Computed values

| Formula | Space group | System | Functional | Remark | Result |
|---|---|---|---|---|---|
| MgCoGa2 | P21/c | (010) surface, 3.6 Å film | r²SCAN | - | work function Φ 4.3 eV |
| Zr2PbC MAX phase | - | (11-20) surface, film thickness 5.1 Å | HSEsol | - | work function Φ 3.2 eV |
| wolframite-type scandium tantalate | - | arsenic on the scandium site, 1-in-4 replacement | GGA-PBEsol | - | energy of substitution 7.1 eV |
| Ta4Nb | I4/m | - | r2SCAN+SOC | - | N(E) within ~0.4 eV of E_F 1.298 states/eV per atom |
| MgZn3Se2S2 | Cmm2 | - | r²SCAN | - | isotropic shear modulus μ (Hill approximation) 28.33 GPa; Young's modulus (Voigt–Reuss–Hill average) 74.49 GPa; Poisson's ratio (Voigt–Reuss–Hill average) 0.315; aggregate compressional wave velocity V_P 4.986 km s⁻¹; transverse elastic wave velocity in the polycrystal 2.594 km s⁻¹; Debye temperature derived from elastic moduli 309.3 K |
| SrMgS2O8 | R-3 | nitrogen on the oxygen site (3-fold site), 1-in-24 replacement | r²SCAN | - | total spin magnetic moment of the cell 1 μB; maximum atom-resolved spin moment 0.540 μB |
| Mg3Hf2 | R-3m | (11-20) surface, film thickness 6.3 Å | GGA-PBEsol | - | work function Φ 3.4 eV |
| Ag6Cu | R-3m | (11-20) surface, 7.1 Å film | GGA-PBEsol | - | N(E) within ~0.2 eV of E_F 0.306 states/eV per atom |
| CuInW2O8 | P2 | neutral vacancy on the oxygen sublattice (site 2 of 4), cell size N_atoms = 24 | HSE | - | calculated widest gap in the density of states around E_F 1.619 eV; calculated energy gap between occupied and unoccupied states 1.619 eV |
| Y6PAs5 | C2/m | neutral vacancy on the arsenic sublattice (site 1 of 3), cell size N_atoms = 36 | LDA | - | N(E) within ~0.4 eV of E_F 0.219 states/eV per atom |
| FeCoPtNi | I-4m2 | (100) surface, film thickness 3.7 Å | HISS | doubtful: the cells may be in different spin or electronic states, so their differences needn't come from the stated change | N(E) within ~0.2 eV of E_F 0.192 states/eV per atom; spin polarization ratio near the Fermi energy 2.08 % |
| Ca2Zn4Ga3Si | P-4m2 | silver on the zinc site (site 3 of 3), 1-in-12 replacement | GGA-PBEsol | doubtful | N(E) within ~0.4 eV of E_F 0.307 states/eV per atom |
| CaMgC3 | Pmn21 | - | Hartree-Fock | - | incompressibility 72 GPa |
| Ga3AlPAs3 | P3m1 | - | r²SCAN | - | average volume per atom 22 Å³ per atom |
| AuCu6Sn5 | P-6m2 | neutral Sn interstitial, 36-atom cell | HSE | - | N(E) within ~0.4 eV of E_F 0.279 states/eV per atom |
| SrAg2SeTe | P3m1 | - | revTPSS | doubtful: it includes the strain energy of another functional's geometry | ΔE_f -0.8 eV atom⁻¹ |
| Y2ZrRh3 | P-3m1 | - | PET-OMat-S (machine-learned potential) | - | average volume per atom 19 Å³ per atom |
| Ba3CaZn4Sn4 | C2/m | - | BEEF-vdW | doubtful: it includes the strain energy of another functional's geometry | ΔE_f -0.5 eV atom⁻¹ |
| Ga2Al3As4Sb | Imm2 | neutral vacancy on the aluminum sublattice (site 3 of 3), 30-atom simulation cell, with respect to the elemental phases | LDA | doubtful: it includes the strain energy of another functional's geometry | ΔE_f 4.2 eV |
| HfPdBi | P-62m | - | N12 | - | N(E) within ~0.4 eV of E_F 0.633 states/eV per atom |
| AuCu2Sn3 | P-3m1 | neutral oxygen interstitial, 36-atom simulation cell, with respect to the elemental phases | HSE | doubtful: it includes the strain energy of another functional's geometry | ΔE_f -0.3 eV |
| Ba3Ag5 | Cmcm | (110) surface, film thickness 8.9 Å | GGA-PBEsol | - | surface energy per unit area 0.7 J m⁻² |
| YAgSTe | P21 | - | GGA-PBEsol | - | transverse elastic wave velocity in the polycrystal 2.081 km s⁻¹; Debye temperature derived from elastic moduli 238.4 K |
| L12 Pt3Sn | Pm-3m | Cu substituting for Sn, 25% Cu | SCAN+rVV10 | - | N(E) within ~0.4 eV of E_F 0.636 states/eV per atom |
| high-pressure clinoenstatite (MgSiO3) | C2/c | H substituting for O (4-fold site), 1 in 24 | LDA | doubtful: it includes the strain energy of another functional's geometry | energy of substitution 7.9 eV |
| Bi2S2Se | Immm | (010) surface, film thickness 8.3 Å | LDA | - | calculated smallest direct gap 0.663 eV |
| monoclinic yttrium oxide | - | germanium on the oxygen site (site 3 of 5), 1-in-27 replacement | r²SCAN | - | energy of substitution 10.1 eV |
| Ag2Ga2Te3Se | Fmm2 | - | AM05 | - | N(E) within ~0.4 eV of E_F 0.138 states/eV per atom; ΔE_mix vs. P-4m2 AgGaTe2 and P-4m2 AgGaSe2 7.404 meV atom⁻¹ |
| TiTa3Co8 | P-4m2 | neutral vacancy on the tantalum sublattice (next to 12 Co and 4 Ta), cell size N_atoms = 24 | r²SCAN | - | mean radial shift ⟨Δr⟩ of the defect's first neighbours (negative if inward) -0.054 Å; maximum host-atom displacement 0.225 Å |
| A15 trimolybdenum silicide | Pm-3n | iron on the silicon site, 1-in-8 replacement | r2SCAN+rVV10 | - | N(E) within ~0.4 eV of E_F 0.492 states/eV per atom; spin polarization ratio near the Fermi energy -8.12 %; total spin magnetic moment of the cell 3.204 μB; maximum atom-resolved spin moment 2.911 μB |
| Hf2S2TeSe | - | freestanding sheet | rev-vdW-DF2 | - | E_vac − E_CBM 5.1 eV |
| Cs2TlSb | P21/m | - | PET-MAD-S 1.6 (machine-learned potential) | without LO-TO splitting | ω_max(Γ) 115 1/cm |